First-principles data

Compound, Symmetry, Case, Method, Remark, Result
antiferroelectric ZrPbO3, -, "W incorporated on the Pb sublattice (W_Pb), on the 4h site with 8 O neighbours at a mean 2.73 Å", HSE06, this charge state isn't settled, "nearest-neighbour W–O distance, charge state -2 2.11 Å; W displacement from the ideal lattice site, charge state -2 1.39 Å; nearest-neighbour W–O distance, charge state -4 2.13 Å; W displacement from the ideal lattice site, charge state -4 1.49 Å"
cubic La2O3, Ia-3, interstitial W, r²SCAN, -, "nearest-neighbour W–O distance, charge state +6 1.94 Å; nearest-neighbour W–O distance, charge state +5 1.92 Å; nearest-neighbour W–O distance, charge state +4 2.05 Å; nearest-neighbour W–O distance, charge state +3 2.14 Å; nearest-neighbour W–O distance, charge state +2 2.16 Å; nearest-neighbour W–O distance, charge state +1 2.27 Å"